First-principles data

Q: What does PBEsol ΔSCF on r²SCAN+rVV10 geometries give for a Br atom (bonded to Hf of the surface; accepting 3 H bonds from O) of reacted HBr (split into Br (on Hf) and H (on O)) on OH-terminated m-HfO2(001) (7.6 bridging OH nm⁻²) (adsorbed at a surface density of 0.95 × 10¹⁴ per cm²) (remark: its lab check passed, but had no case like this; other products may be lower)?
A: The EB(Br 3d5/2) (adsorbate-free surface E_vac = 0, calibrated to one experimental line) is 73.57 eV.

Q: What does optB88-vdW//rev-vdW-DF2 give for the CH3CH(CH3)NCCH2* → CH3C(CH3)NCCH2* + H* step on a η2-CuAl(001) slab with Al/Cu termination, Miller indices referred to axes b < c < a (remark: not checked against measurements)?
A: The reaction energy relative to isolated adsorbed species, without coadsorbate interactions is 0.70 eV.

Q: What does r²SCAN+rVV10 with HSE06 band edges give for a P(i) center in stibnite antimony trisulfide (remark: a lower state may be missing; a charge may not be stable)?
A: The charge-state transition level (−3/−1) referenced to the VBM is 1.65 eV and the charge-state transition level (−3/−1) under the CBM is 0.18 eV.

Task: estimate the r²SCAN ΔSCF on r²SCAN+rVV10 geometries result for a C atom (in C6H18N3Ti; bonded to 3 H and N; one of 6 alike) of the adsorbed product of the step Si-H* + Ti(NMe2)4 → Si-Ti(NMe2)3* + HNMe2 on 2×1-reconstructed Si(100) slab with both atoms of every dimer singly H-terminated (adsorbed at a surface density of 0.85 × 10¹⁴ per cm²) (remark: not checked against measurements; the product may have lower forms).
Answer: ΔBE(C 1s) referenced to C with 3 H neighbors and one N neighbor in gaseous Ti(NMe2)4, 8-atom average 0.11 eV, initial-state part of the C 1s shift (relative to C bonded to 3 H and N in gaseous Ti(NMe2)4, a mean over 8 such atoms) 1.13 eV and final-state (screening) part of the C 1s shift (relative to C bonded to 3 H and N in gaseous Ti(NMe2)4, a mean over 8 such atoms) -1.02 eV

Q: What does ωB97M-V/SMD//B3LYP-D4 give for the Si–N bond-breaking reaction between H3PO4 and SiF3-NHSi(OH)3 (silicon nitride in the cluster approximation) under aqueous conditions (associative pathway, 3 additional explicit waters, etchant concentration 1 mol/L) (remark: this method missed its lab check; the change with temperature is unreliable; another path, with a much lower barrier, may be taken instead; ωB97M-V's Si-N barriers are far below those from measured etch rates)?
A: The overall free-energy barrier ΔG‡ (80 °C, largest climb from the reactants or any earlier minimum) is 45.3 kJ mol⁻¹, the log10 of the Eyring rate constant per bond (s⁻¹) at 80 °C and 1 M etchant is 6.2, the overall free-energy barrier ΔG‡ (160 °C, largest climb from the reactants or any earlier minimum) is 63.8 kJ mol⁻¹ and the log10 of the Eyring rate constant per bond (s⁻¹) at 160 °C and 1 M etchant is 5.3.

Task: estimate the GGA-PBEsol result for Ru diffusion along the Rh(111)/Ti-terminated TiN(111) coincidence interface (periodic interface cell with 16:13 surface cells, 13.9° between the lattices, TiN strain -0.4% × -0.4%) (remark: the same calculation in r2SCAN missed its lab check; an idealized interface; metastable, as the host can rebuild around the defect).
Answer: diffusion barrier of the Ru_RhV_Rh pair along [-101] 2.44 eV and diffusion barrier of the Ru_RhV_Rh pair along [1-21] 2.44 eV

Q: What does LAK with a full core hole on r²SCAN geometries give for an O atom (neighbours Zn at 2.09 Å (which has 4 O), In at 2.11 Å (5 O), In at 2.19 Å (6 O), In at 2.22 Å (5 O); 2.65 Å from the defect) at an O vacancy (charge 0; the missing O was bonded to 2 In and 1 Ga; nearest metals Ga at 1.7 Å, In at 2.0 Å, In at 2.5 Å, Zn at 2.9 Å and In at 3.0 Å) in amorphous InGaZnO4 quenched at 270 K/ps (smeared by 1 eV, energy axis anchored to the peak position measured for ZnO) (remark: such values missed their lab check; a learned potential made the glass)?
A: The E_onset (O K-edge, σ = 0.25 Mb) is 531.17 eV, the centroid energy of the O K-edge absorption spectrum between 528 and 548 eV is 538.06 eV, the energy of the 1st of 4 peaks in the oxygen K-edge X-ray absorption spectrum is 532.1 eV, the E_peak (O K-edge XAS, 2nd of 4 peaks) is 533.6 eV, the energy of the 3rd of 4 absorption maxima at the oxygen K edge is 535.5 eV and the O K-edge XAS peak position (4th of 4 peaks) is 539.9 eV.

Q: What does r²SCAN give for lithium diffusing by the vacancy mechanism in rhodium aluminide in Pm-3m, cubic (on the Rh sublattice, in a pair with one Rh vacancy)?
A: The Bader charge of Li in the lowest-energy configuration is 0.83 e, the Li magnetic moment in the lowest-energy configuration is 0 μB, the defect-induced volume change upon relaxation, lowest-energy state is -3.7 Å³, the shortest Li-Al distance in the lowest-energy state is 2.57 Å and the shortest Li-Rh distance in the lowest-energy state is 2.95 Å.

Task: estimate the HSE06-D3(BJ)//r²SCAN+rVV10 result for the etch step *GaCl + HCl(g) → *GaCl-Cl + H (on 1 P), where Cl is shared with Ga (HCl splitting its H-Cl bond; once the site has reacted with 1 HCl) on bare GaP(110) (1.25 nm² cell) (remark: not checked against measurements; a higher saddle may lie on the way; the saddle covers only a later part of the step; the saddle covers only part of the step).
Answer: reverse barrier 0.02 eV

Q: What does HSE give for Ge(Al)–C(O) in alpha-alumina (most favourable atomic arrangement for each defect charge) (remark: not checked against measurements)?
A: The charge-state transition level (−1/0) referenced to the VBM is 4.43 eV, the pressure coefficient of the (0/-1) transition level relative to the valence band maximum is 13 meV/GPa and the rate of change with pressure of EC − ET for the (0/-1) level is 38 meV/GPa.

Task: estimate the r²SCAN-D4//ωB97X-D3(BJ) result for the gas-phase dissociative electron attachment e⁻ + LaH(iPr)2 → La(iPr)2⁻ + H (remark: not checked against measurements).
Answer: thermochemical reaction threshold ΔE(0 K) 2.38 eV

Task: estimate the GGA-PBEsol result for Mn diffusion along the Σ19 (331)[1-10] symmetric tilt grain boundary in fcc Cu (remark: the same calculation in r2SCAN missed its lab check).
Answer: energy of the segregated solute minus that at its most stable site in bulk Cu -0.16 eV

Task: estimate the r²SCAN result for an In atom (bonded to 5 O at 2.05 to 2.30 Å) in amorphous In-Ga-Zn oxide (In:Ga:Zn = 10:1:1) (defect-free, quenched sample 6) (remark: such values missed their lab check, which had only other elements; a learned potential made the glass).
Answer: ¹¹⁵In nuclear quadrupole coupling constant (C_Q) 337 MHz and asymmetry parameter of the nuclear quadrupole interaction 0.68

Q: What does PBE0-D3(BJ)/SMD//B3LYP-D4 give for Nb–O bond cleavage in NbO(OH)2-ONbO(OH)2 (a cluster model of Nb2O5) by H2O2 in aqueous solution with the reagent's O–O bond left intact (3 extra explicit H2O, [etchant] = 1 M, incoming ligand coordinates to the metal first) (remark: this method missed its lab check; includes the metal's uptake of water; the metal may hold too few waters; forms with a further bridge, which can be much lower, were left out)?
A: The Gibbs free energy of the reactant complex relative to the separated reactants at 25 °C is -7.7 kJ mol⁻¹, the second-intermediate free energy referenced to the free reactants (bond not yet broken, entering group other than water bonded to the metal, 25 °C) is -4.7 kJ mol⁻¹ and the ΔG‡ for H transfer via TS3 measured from the separated reactants at 25 °C is -5.0 kJ mol⁻¹.

Task: estimate the r²SCAN+rVV10 result for wurtzite Al0.75Sc0.25N with Si on 6.25% of the cation sites and compensating vacancies on 2.08% of the cation sites ((0001) film at -2% biaxial strain, one quasi-random Al32Sc12Si3N48 cell, uniform polarization reversal through the layered hexagonal structure).
Answer: V‡ per cation site 19.86 Å³, c/a ratio in the transition-state geometry 1.470 and computed band gap (at the transition state) 2.37 eV

Q: What does optB88-vdW//rev-vdW-DF2 give for the reaction Ni(dmap)2* → Ni(dmap)* + dmap* on Ni/Si-terminated NiSi(111) precovered with 3.9 CH3 per nm² (1.54 nm² cell, dmap: 1-dimethylamino-2-propoxide) (remark: the same calculation in rev-vdW-DF2 missed its lab check on clean surfaces' barriers; the barrier may be far too high, as the path may not begin at the reactant's lowest pose; the saddle has no imaginary mode on a rigid slab; the layer rearranges into a higher form than its reference, and a lower one may exist; DFT didn't follow the whole path)?
A: The transition-state energy referenced to the vapour-phase reactant is -0.84 eV.

Task: estimate the HSE result for Cl occupying the oxygen site in amorphous 4:2:3 In-Ga-Zn oxide (in place of an O atom that had three In nearest neighbors at 2.10, 2.11 and 2.18 Å) (remark: a learned potential made the glass; not checked against measurements; one site in one model; may include the glass's own relaxation; includes a lasting rearrangement of the glass).
Answer: charge-state transition level (−1/+1) under the CBM -0.94 eV

Task: estimate the HSE06 on r²SCAN geometries result for a Zn atom (bonded to 5 O; 3.01 Å from the defect) at an O vacancy (charge +2; the missing O was bonded to 4 Zn; nearest metals Zn at 1.8 Å, Zn at 1.9 Å, Zn at 2.0 Å, Zn at 2.1 Å and Zn at 3.0 Å) in amorphous In-Zn oxide (In:Zn = 1:3) (remark: such values missed their lab check; a learned potential made the glass).
Answer: C_Q(⁶⁷Zn) 18.7 MHz

Q: What does G0W0@r²SCAN + r²SCAN+rVV10 relaxation energies give for a Sc(Mo) center in 2H-molybdenum diselenide (remark: less sure for a partly filled d or f shell; a charge may not be stable; not converged with the cell's size; not checked against measurements)?
A: The charge-state transition level (−3/−2) referenced to the VBM is 1.37 eV.

Q: What does r²SCAN give for an O atom (bonded to 2 In and 2 Zn; 2.63 Å from the defect) at interstitial H (charge -1; as H on metal; nearest metals Zn at 1.7 Å, In at 1.9 Å, Zn at 2.2 Å, Zn at 3.3 Å and Zn at 3.3 Å) in amorphous In-Ga-Zn oxide (In:Ga:Zn = 5:1:6) (remark: such values missed their lab check; a learned potential made the glass; usually not the lowest form at this charge)?
A: The electric quadrupole coupling constant C_Q of the O-17 nucleus is 2.09 MHz and the asymmetry parameter of the nuclear quadrupole interaction is 0.85.

Q: What does HSE give for Al on Zr's site next to W on Hf's site in HfZrO4 in Pc (polar orthorhombic phase, Hf and Zr in alternate (001) planes, charge 0, spin 1/2, about C1 symmetry, nucleus: Hf with 7 O at 2.06 to 2.30 Å, 3.44 Å from the atom with the most spin) (remark: hardly checked against measurements for such a metal; the isotropic part lacks core polarization)?
A: The smallest-magnitude principal value of the ¹⁷⁷Hf hyperfine tensor is 15.3 MHz, the ¹⁷⁷Hf HFC principal value Aii (second largest in magnitude) is 15.9 MHz and the ¹⁷⁷Hf principal hyperfine coupling constant (largest in magnitude) is 18.3 MHz.

Task: estimate the r²SCAN result for amorphous HfAl2O5 with one added Co atom (total charge +2, sample mean over the set of cells) (remark: not checked against measurements; a learned potential made the glass; a lower path may be missing).
Answer: ΔE‡ for 10 Å migration from the lowest-energy site 2.25 eV

Q: What does HSE give for a C dangling bond (backed by three Si) with added SH near the interface of Al2O3 on 4H-SiC(0001) (1.1 Å into the 4H-SiC from interface 2, the C face, (000-1), of 4H-SiC against Al2O3) (remark: one site in one model; the passivant doesn't stay bonded at the defect; the defect moves or rebonds away from this site; its depth differs with its charge)?
A: The total spin magnetisation in charge state -2 is 0.00 μB.

Task: estimate the RPBE+D4 result for H diffusion along the coincidence interface of Cu(111) with two sheets of graphene (surface cell ratio 12:13, relative rotation 16.1°, residual graphene strain -1.5% / -1.5%) (remark: the same calculation in r2SCAN missed its lab check; an idealized interface).
Answer: activation enthalpy of diffusion in the [-101] direction, including any defect formation enthalpy 0.18 eV, activation enthalpy of diffusion in the [1-21] direction, including any defect formation enthalpy 0.18 eV, activation energy difference relative to bulk diffusion, along the easiest direction -0.25 eV and activation enthalpy of s·δ·Dgb relative to volume diffusion, lowest-energy direction -0.83 eV